Simulation summary

compound & symmetry & case & theory & remark & result \\
\hline
Co2PdNi & P3m1 & Cu substituting for Pd (next to 3 Co and 9 Pd), 25% Cu & OFR2 & - & spin polarization around the Fermi energy -61.83 %; net spin magnetisation per cell 16.88 μB; largest on-site spin moment 1.904 μB \\
C$_5$CrTaTi$_3$ & R3m & tungsten replacing chromium, substituted fraction x = 1/4 & DFT (PBEsol) & - & spin polarization around the Fermi energy 19.00 % \\
Hf2VS4Te2 & C2/m & - & rVV10 & - & spin polarization around the Fermi energy 73.72 %; isotropic shear modulus μ (Hill approximation) 14.49 GPa; Young's modulus (Voigt–Reuss–Hill average) 36.91 GPa; largest on-site spin moment 1.422 μB; Poisson's ratio from the Hill-averaged bulk and shear moduli 0.274 \\
Heusler MnCo2Si & Fm-3m & Au substituting for Mn, 1 in 8 & r2SCAN+rVV10 & doubtful: the average over energy may be far from the value at the Fermi level itself, and can even change the other way & spin polarization around the Fermi energy 57.81 % \\